## Mo(PF$_{2}$)(PF$_{3}$)$_{2}$_ads on molybdenum (110)
rev-vdW-DF2 results
remark: this method missed its lab check
formation energy taking Mo(s), HF(g), PH$_{3}$(g) and H$_{2}$(g) as the reference states: -7.02 eV

## Ta on Mo's site beside a vacancy of Se in free-standing monolayer 2H-MoSe2
rev-vdW-DF2 results
most stable charge state for E$_{F}$ at midgap: -1 e

## gaseous V(OiPr)3, name: triisopropoxovanadium
B2GP-PLYP-D3(BJ)//ωB97X-D3(BJ) results
remark: not checked against measurements; an electronic state is unsure
E(neutral) − E(anion) at the anion's equilibrium geometry: 1.55 eV

## substitutional N on the Se site of freestanding single-layer Janus MoSSe (2H phase)
r2SCAN+rVV10 with spin–orbit coupling results
remark: such values missed their lab check
donor level (+/0) above E$_{v}$: -0.15 eV
donor level (+/0) below E$_{c}$: 1.75 eV
ε(+1/0) vs. vacuum: -5.96 eV
acceptor level (0/−) above E$_{v}$: 0.78 eV
acceptor level (0/−) below E$_{c}$: 0.82 eV
ε(0/-1) vs. vacuum: -5.04 eV

## wurtzite GaN, boron substituting for gallium paired with boron substituting for gallium ($\mathrm{B_{Ga}}$–$\mathrm{B_{Ga}}$), charge +1, spin 1/2, about C1 symmetry, nucleus: N with 1 B at 1.60 Å and 2 Ga at 2.00 to 2.01 Å, with the most spin
r2SCAN on HSE06 geometries results
remark: in a test radical the isotropic part was over 25% off the all-electron value
¹⁴N isotropic hyperfine coupling constant: 58.5 MHz
nitrogen-14 anisotropic hyperfine parameter (A∥ − a)/2: 37.9 MHz

## MoF$_{6}$ on an a-Si$_{3}$N$_{4}$ slab with 4.3 NH$_{2}$ and 4.3 NH per nm², coverage 0.86 per nm², intact
r2SCAN+rVV10 results
remark: the gap nearly closes, so it's sensitive to the cell and method; one small patch, and a learned potential made the glass; the surface is metastable, as it has a lower form; at best metastable, as a reacted form is lower in r2SCAN+rVV10
surface deformation energy: 0.27 eV
adsorbate preparation energy: 1.06 eV
adsorbate-surface interaction energy E$_{int}$ at the adsorbed geometry: -2.56 eV
E$_{ads}$,nl (nonlocal dispersion part of the adsorption energy): -0.41 eV

## clean Rh(111), Cl atom (bonded to 3 Rh of the surface; one of 3 alike) of reacted PCl3 (split into P (on Rh) and 3 × Cl (on Rh)), coverage 1.01 per nm²
r2SCAN ΔSCF on r2SCAN+rVV10 geometries results
remark: its lab check passed, but had no case like this; other products may be lower
Cl 2p3/2 core-level binding energy (CLBE, Fermi-level reference, aligned to one measured peak): 198.49 eV

## GaN with dual cation substitution by Be (16.7%) and Sn (16.7%) in the layered-hexagonal (h-BN-type) phase, layers held planar, stress-free, one quasi-random Ga32Be8Sn8N48 cell
DFT-LDA results
remark: the same calculation in HSE06 missed its lab check
computed band gap E$_{g}$ (counting any defect levels): 0.52 eV

## the gas-phase reaction Al(acac)I2 → Al(CH3C(O)CHC(CH2)O)I2 + H, acac: acetylacetonate
r2SCAN+rVV10//PBE0-D3(BJ) results
remark: not checked against measurements
298 K enthalpy of reaction: 369.3 kJ/mol

## a-InGaZnO (In:Ga:Zn = 10:1:1), O atom (bonded to 4 In; 3.82 Å from the defect) at an O vacancy holding one H (charge +1; as H on metal; the missing O was bonded to 3 In; nearest metals In at 1.9 Å, In at 2.2 Å, In at 2.8 Å, In at 3.3 Å and In at 3.6 Å)
r2SCAN meta-GGA results
remark: not checked against measurements; a learned potential made the glass; without the cell's charged background, about 0.2 eV higher per unit of positive charge; with the core hole its sign may differ
initial-state oxygen 1s core-electron binding energy minus its mean value in the film without defects: -0.13 eV
ΔE$_{B}$(O 1s, initial state) with respect to the same site in the defect-free cell: 0.09 eV

## hydrogen-passivated silicon (001) surface with 2×1 periodicity, reaction GaCl3(g) + H* → GaCl2* + HCl(g) (exchange with a surface group; the two bonds swap partners) at a surface Si atom, 2.36 nm² cell
transition-state theory on rev-vdW-DF2//r2SCAN+rVV10 results
remark: not checked against measurements
log k (base 10, s⁻¹) referenced to the adsorbed state, T = 800 °C: 8.1
log k (base 10, s⁻¹) referenced to the adsorbed state, T = 1000 °C: 8.9

## gas-phase dissociative electron attachment e⁻ + RhCp(CO)(PF3) → Rh(CO)(PF3) + Cp⁻
ωB97M-V//ωB97X-D3(BJ) results
remark: not checked against measurements
0 K thermochemical threshold energy: 2.00 eV

## a-InGaZnO (In:Ga:Zn = 2:1:3), In atom (bonded to 5 O at 2.08 to 2.37 Å), defect-free, quenched sample 2
LAK on r2SCAN geometries results
remark: such values missed their lab check, which had only other elements; a learned potential made the glass
indium-115 quadrupolar coupling C_Q: -251 MHz

## oxygen interstitial in a-InGaZnO$_{4}$, at a site where it rests at charge 0 as a peroxide ion, with O bonded to Zn at 1.94 Å, In at 2.19 Å, and O bonded to In at 2.16 Å, In at 2.20 Å, In at 2.30 Å
r2SCAN meta-GGA results
remark: a learned potential made the glass; not checked against measurements, and a related check on crystals missed; a single hole may be bound too weakly; one site in one model
acceptor level (0/−) below E$_{c}$: 0.46 eV
double acceptor level (−/2−) below E$_{c}$: 0.72 eV
acceptor level (0/−) above E$_{v}$: 0.97 eV
double acceptor level (−/2−) above E$_{v}$: 0.72 eV

## gas-phase dissociation SiH2(NMe2) → SiH(NMe2) + H
ωB97M-V//ωB97X-D3(BJ) results
remark: not checked against measurements
D_0: 2.04 eV

## SiBr(CH$_{3}$)$_{3}$_ads on tungsten (110)
r2SCAN+rVV10//rev-vdW-DF2 results
remark: the same calculation in rev-vdW-DF2 missed its lab check on binding energies
adsorption free energy in the harmonic approximation at 200 °C and 10 Pa: 0.31 eV
adsorption free energy in the harmonic approximation at 300 °C and 10 Pa: 0.55 eV
adsorption free energy in the harmonic approximation at 400 °C and 10 Pa: 0.78 eV

## a-InGaZnO (In:Ga:Zn = 1:3:2), Ga atom (with a share of the trapped electrons; neighbours O at 1.88, 1.91 and 1.91 Å; nearest metal In at 2.60 Å; 4.47 Å from the defect) at interstitial H (charge -1; as a hydroxyl; nearest metals Zn at 2.4 Å, In at 2.7 Å, Ga at 2.7 Å, Zn at 2.7 Å and In at 2.8 Å)
r2SCAN ΔSCF results
remark: not checked against measurements; a learned potential made the glass; metals trap two of the electrons, and in HSE06 such forms are almost never as stable as charge +1; includes a lasting rearrangement of the glass; without the cell's charged background, about 0.2 eV higher per unit of positive charge
Ga 2p core-level shift (CLS) from the mean Ga binding energy in the pristine film: -0.73 eV

## amorphous SiO$_{2}$ with 4.1 OH/nm², band of the twist of CH2 bonded to C and Si (mixed with the rock of CH3 bonded to C; the lower in wavenumber of 2 such; one mode per cell) at the reacting site after the step O-H* + Si(nPr)(OMe)3 → O-Si(nPr)(OMe)2* + MeOH, 1.5 nm² cell
r2SCAN+rVV10 results
remark: not checked against measurements; one small patch, and a learned potential made the glass; the product may have lower forms
infrared intensity I$_{⊥}$ (per cell, field perpendicular to the surface plane): 1.7 km/mol

## antipolar orthorhombic ZrO$_{2}$ (Pbca) with 3.12 cat.% Al, 3.12 cat.% Sc and charge-compensating oxygen vacancies (1.56% of O sites), stress-free, one quasi-random Zr30AlScO63 cell
GGA-PBEsol results
remark: not checked against measurements
relative energy with respect to the ferroelectric Pca2_1 phase: -6.6 meV per formula unit

## symmetric Σ17 [1$\bar{1}$0] tilt boundary on (223) in NiAl with the CsCl structure
GGA-PBEsol results
remark: not checked against measurements; may depend on the cell's size
γ$_{GB}$: 1.007 J m⁻²

## clean RuAl(110), O atom (bonded to H and C, and to Ru of the surface) of intact adsorbed iPrOH, coverage 1.00 per nm²
RPBE ΔSCF on r2SCAN+rVV10 geometries results
remark: not checked against measurements
core-level O 1s binding-energy shift (relative to O bonded to H and C in gaseous iPrOH, after adding the adsorbate-free surface's work function): -0.80 eV

## ZrSiO$_{4}$ [I4$_{1}$/amd, No. 141], oxygen vacancy ($\mathrm{V_{O}}$), charge +2, atom: Si with 4 O at 1.60 to 1.75 Å, 2.5 Å from the defect
PBEsol ΔSCF on r2SCAN geometries results
remark: such values missed their lab check; the frozen core may make Si's shifts 10 to 20% too large
Si 2p core-level shift relative to the perfect crystal: 0.88 eV

## Ru [P63/mmc], Sn on Ru's site at the I1 stacking fault on (0001)
r2SCAN meta-GGA results
QTAIM charge of Sn in the site adjacent to the fault plane: 0.58 e
d$_{min}$(Sn–X) at the site nearest the fault plane, X = any neighboring atom: 2.736 angstrom
QTAIM charge of Sn at a site remote from the fault: 0.63 e
Sn nearest-neighbour distance far from the fault plane: 2.713 angstrom
relaxation volume at a bulk-like site far from the fault plane: 6.0 Å^3

## SnI⁻ + I dissociation channel of electron attachment to an isolated SnI$_{2}$ molecule
ωB97M-V//ωB97X-D3(BJ) results
remark: not checked against measurements
0 K thermochemical threshold energy: 1.04 eV